compound, space group, system, method, Au–Se nearest-neighbour bond length for charge +4 [Å], displacement of Au from the lattice site in charge state +4 [Å], Au–Se nearest-neighbour bond length for charge 0 [Å], displacement of Au from the lattice site in charge state 0 [Å], Au–Se nearest-neighbour bond length for charge -1 [Å], displacement of Au from the lattice site in charge state -1 [Å]
orthorhombic Sb2Se3, Pnma, "Au on Sb's site, on the 4c site with 6 Se neighbours at a mean 2.95 Å", HSE06, 2.46, 0.66, 2.49, 0.96, 2.54, 0.96